PBEsol ΔSCF on r2SCAN+rVV10 geometries gives a surface Mo atom (bonded to H and 10 Mo, and to C and Al of the adsorbate; 0.1 Å above the adsorbate-free surface's top heavy atom) beside the adsorbed product of the step AlMe2* → AlMe* + Me* (earlier: AlMe3 monomer dissociates at its bond to Me) on clean (110) surface of molybdenum (coverage = 0.89/nm2) (remark: its lab check passed, but had no case like this; the product may have lower forms) an EB(Mo 3d5/2) (EF = 0, calibrated to one experimental line) of 227.72 eV and a Mo 3d5/2 CLS relative to the substrate component of -0.18 eV.